* BiNbP₂I₂ in P2/m: r²SCAN+rVV10 N(E) within ~0.2 eV of E_F 0.431 states/eV per atom